Computed values

Crystal & Symmetry & Case & Functional & Result \\
\hline
Cd₂HfSnO₆ & R3, #146 & - & r²SCAN & electron effective mass 0.29 m0 \\
CuIn₂ & Amm2, #38 & under 1.5 GPa & PBEsol & a-axis lattice constant 4.205 Å; cell parameter along the b axis 3.021 Å; unit-cell parameter c 19.61 Å; calculated density 7.816 g/cm^3; mean distance to the closest neighbouring atom 2.719 Å \\